DFT results

Task: estimate the SCAN+rVV10 result for La2Pt8NiPd (space group No. 191) (remark: doubtful: it includes the strain energy of another functional's geometry).
Answer: energy of formation -0.84 eV per atom

Task: estimate the PET-OMat-S (machine-learned potential) result for Cd5HgSTe5 (space group No. 25).
Answer: energy of formation -0.42 eV per atom

Q: What does r2SCAN meta-GGA give for Pd3S (space group Cmcm) (+2% biaxial strain in the (010) plane)?
A: The longest distance from Pd to its first shell of neighbours is 2.430 Å and the strain normal to the (010) plane is -1.808 %.

Task: estimate the rev-vdW-DF2 result for NbTe3 (space group P21/m).
Answer: volume 27.1 Å³ per atom

Task: estimate the CHGNet 0.3.0 (machine-learned potential) result for perovskite strontium ferrate(IV) ((111)-plane biaxial strain: +1%).
Answer: volume 12.1 Å³ per atom

Task: estimate the HSE12+SOC result for BiSe2 (space group P-1).
Answer: calculated band gap 0.57 eV

Task: estimate the SevenNet-0+D3(BJ) (machine-learned potential) result for CdZn3O4 (space group Cm).
Answer: volume 13.2 Å³ per atom

Task: estimate the r2SCAN meta-GGA result for C4H6 (space group No. 12) (-2.25% biaxial strain in (001), no Poisson relaxation) (remark: doubtful).
Answer: hole mass (harmonic mean over directions) 1.196 m_e

Q: What does TM give for BaSr4Y4 (space group No. 139)?
A: The density of states within about 0.2 eV of the Fermi level is 1.924 states/eV per atom.

Q: What does rMS-RPBEl give for LaIr2GaSi (space group No. 107)?
A: The energy of formation is -0.90 eV per atom.

Task: estimate the DFT-LDA result for Zr3Pt4Sb4 (space group No. 121).
Answer: volume 22.5 Å³ per atom

Q: What does DFT (PBEsol) give for MgNiN (space group P4/mmm)?
A: The mean Fermi velocity is 3.345 10⁵ m/s, the shear modulus (Hill average) is 74.44 GPa, the Young's modulus (Hill average) is 189.8 GPa, the elastic constant C11 is 191.1 GPa, the elastic constant C12 is 65.00 GPa and the elastic constant C13 is 75.03 GPa.

Q: What does PBE0 give for ordered Ba0.5Ca0.5TiO3 (space group No. 38)?
A: The calculated band gap is 4.25 eV.

Task: estimate the TM result for Mg2Ni3Si (space group No. 166) (uniaxially strained by -3% along [0001], zero transverse strain).
Answer: density of states within about 0.2 eV of the Fermi level 0.359 states/eV per atom, energy relative to the unstrained cell 11.56 meV/atom and uniaxial stress, positive in tension -9.538 GPa

Q: What does PET-OMAD-S (machine-learned potential) give for Ga3Al5N7P (space group No. 156) (remark: without LO-TO splitting)?
A: The top optical phonon is 779 cm⁻¹.

Task: estimate the r2SCAN meta-GGA result for BaAuZn2Ga (space group I4mm).
Answer: volume 22.2 Å³ per atom